DFT results

Q: What does r²SCAN+rVV10 with HSE06 band edges give for the Si(111)/Tm<sub>2</sub>O<sub>2</sub>S(0001) interface (remark: 4f levels left out)?
A: The valence offset (film less substrate) is 3.10 eV and the conduction offset (film less substrate) is 0.0840 eV.

Task: estimate the r²SCAN+rVV10 with HSE06 band edges result for monolayer HfNCl stacked on monolayer SnS<sub>2</sub>.
Answer: electron barrier from the lower sheet into the upper 0.827 eV

Q: What does r²SCAN+rVV10 give for Si(110) with a GaP(110) overlayer?
A: The work of separation is 2.81 J/m², the shortest distance across is 2.27 Å and the interface dipole is -0.156 eV.

Task: estimate the r²SCAN+rVV10 with HSE06 band edges result for the YN(100)/SrO<sub>2</sub>(001) interface.
Answer: valence offset (film less substrate) 1.92 eV and conduction offset (film less substrate) -1.72 eV

Task: estimate the r²SCAN+rVV10 result for Fm-3m NaF(100) on R-3m NaScO2(0001), fit 2.
Answer: work of separation 0.564 J/m², shortest distance across 2.09 Å and interface dipole 1.66 eV

Task: estimate the r²SCAN+rVV10 result for Te<sub>2</sub>O<sub>5</sub>(10-1) with a SnS<sub>2</sub>(0001) overlayer.
Answer: work of separation 0.337 J/m², shortest distance across 1.52 Å and interface dipole -1.51 eV

Task: estimate the r²SCAN+rVV10 with HSE06 band edges result for the ZnTe(110)/Dy<sub>2</sub>O<sub>3</sub>(110) interface (remark: 4f levels left out).
Answer: valence offset (film less substrate) 2.29 eV and conduction offset (film less substrate) -1.17 eV

Task: estimate the r²SCAN result for V2CoOs (P4/mmm).
Answer: bulk modulus 256 GPa

Task: estimate the r²SCAN result for intermetallic LuRu<sub>2</sub>Ga(100) surface (#225).
Answer: work function 4.00 eV

Task: estimate the r²SCAN+rVV10 result for Sr<sub>2</sub>Sn(100) with an AlN(11-20) overlayer.
Answer: work of separation 0.916 J/m², shortest distance across 2.53 Å and interface dipole 1.18 eV

Q: What does r²SCAN with HSE06 band edges give for a Sc<sub>5</sub>Si<sub>3</sub> contact on SiGe(110)?
A: The electron barrier is 0.592 eV and the hole barrier is 0.442 eV.

Task: estimate the r²SCAN+rVV10 result for InTaO<sub>4</sub>(11-1) with a ZnWO<sub>4</sub>(111) overlayer.
Answer: work of separation 1.11 J/m², shortest distance across 2.07 Å and interface dipole 0.347 eV